Sb2V3 in R-3m, rhombohedral was studied in revTPSS, where its average DOS within approximately ±0.2 eV of the Fermi level equals 0.841 states/eV per atom.

Within DFT (LDA), CTa in P63mc, hexagonal (remark: doubtful) is found to have an average DOS within approximately ±0.2 eV of the Fermi level of 0.369 states/eV per atom.

Within DFT (PBEsol), TaTi2VSi4 in Pmm2 (on the lattice of HfTi2VSi4) is found to have an average DOS within approximately ±0.2 eV of the Fermi level of 0.636 states/eV per atom.

Within DFT (LDA), Cl3Cu2 in R-3c, rhombohedral is found to have an average DOS within approximately ±0.2 eV of the Fermi level of 0.925 states/eV per atom, a spin polarization near the Fermi level of -28.73 % and a maximum site-projected spin moment of 0.233 μ_B.

A sheet of TaWS4 (+1.5% uniaxial strain in its plane, at right angles to a shortest lattice vector) was studied in DFT (PBEsol), where its average DOS within approximately ±0.2 eV of the Fermi level equals 0.404 states/eV per atom, its energy relative to the unstrained structure equals 2.404 meV/atom and its in-plane uniaxial stress (+ tensile, − compressive) equals 1.864 N/m.

Within DFT (PBEsol), omega-phase Nb (remark: doubtful: the average over energy may be far from the value at the Fermi level itself, and can even change the other way) is found to have an average DOS within approximately ±0.2 eV of the Fermi level of 0.923 states/eV per atom.

Within DFT (PBE), CoSn2 in I4/mcm, tetragonal is found to have an average DOS within approximately ±0.2 eV of the Fermi level of 0.544 states/eV per atom.

Within DFT (LDA), ordered W0.8Mo0.2 in I4/m, tetragonal is found to have an average DOS within approximately ±0.2 eV of the Fermi level of 0.498 states/eV per atom.

Within SCAN, NiZnInBi in P3m1 (+1.5% biaxial strain in the (0001) plane) is found to have an average DOS within approximately ±0.2 eV of the Fermi level of 0.378 states/eV per atom and an average electron speed at the Fermi level of 8.100 10⁵ m/s.

NiSi4Zr in Amm2, orthorhombic (external pressure of 4 GPa) was studied in DFT (PBE), where its average DOS within approximately ±0.2 eV of the Fermi level equals 0.515 states/eV per atom.

Within DFT (PBEsol), GaAl3As4 in P-3m1 is found to have an average DOS within approximately ±0.2 eV of the Fermi level of 0.300 states/eV per atom.

A sheet of HfMoSe4 was studied in vdW-DF-cx, where its average DOS within approximately ±0.2 eV of the Fermi level equals 0.556 states/eV per atom.

Within AM05, famatinite (Cu3S4Sb) ((100) biaxial strain, ε = +3%) is found to have an average DOS within approximately ±0.2 eV of the Fermi level of 0.272 states/eV per atom, an energy relative to the unstrained structure of 8.332 meV/atom and a half-trace of the in-plane stress tensor (compression negative) of 2.371 GPa.

ordered In0.5Ga0.5As0.25P0.75 in Imm2, orthorhombic (external pressure of 0.5 GPa) was studied in PBE+D3(BJ), where its average DOS within approximately ±0.2 eV of the Fermi level equals 0.350 states/eV per atom.

Within DFT (PBE), CsMg8Y in C2/m, monoclinic is found to have an average DOS within approximately ±0.2 eV of the Fermi level of 0.792 states/eV per atom.

CoFeNiPd in Pmmm, orthorhombic was studied in DFT (PBEsol), where its average DOS within approximately ±0.2 eV of the Fermi level equals 0.721 states/eV per atom, its average electron speed at the Fermi level equals 3.339 10⁵ m/s, its spin polarization near the Fermi level equals -62.07 % and its maximum site-projected spin moment equals 2.840 μ_B.